DFT results

crystal; space group; theory; remark; result
LiAg2Al; Fm-3m; PBEsol; -; "density of states within about 0.2 eV of the Fermi level 0.269 states/eV per atom; mean Fermi velocity 12.21 10⁵ m/s; shear modulus (Hill average) 37.30 GPa; Young's modulus (Hill average) 97.85 GPa; elastic constant C11 108.8 GPa; elastic constant C12 75.58 GPa"
Ga2AsBi; P-4m2; PBEsol; -; density of states within about 0.2 eV of the Fermi level 0.411 states/eV per atom
MnNi2Au; Pmm2; PBE; -; "density of states within about 0.2 eV of the Fermi level 0.930 states/eV per atom; mean Fermi velocity 2.440 10⁵ m/s; spin polarisation near the Fermi level -53.32 %; largest spin moment on one atom 3.584 μB"
Ti2Co3Ag; R-3m; revTPSS; doubtful; "density of states within about 0.2 eV of the Fermi level 1.234 states/eV per atom; spin polarisation near the Fermi level -30.14 %; largest spin moment on one atom 1.335 μB"